Computed values

Q: What does r2SCAN+rVV10 give for Ca₂Cu₃Zn₂ in Cmcm?
A: The energy of formation is -0.1 eV per atom.

Q: What does r2SCAN+rVV10 give for AgIn₁₆Ge₁₆Te₄₇ in P1?
A: The energy of formation is -0.2 eV per atom.

Task: estimate the r²SCAN result for Cd₃₁ReO₁₆Te₁₆ in C2.
Answer: energy of formation -0.7 eV per atom

Q: What does r²SCAN give for filled skutterudite LaRu4As12 in Im-3?
A: The energy of formation is -0.6 eV per atom.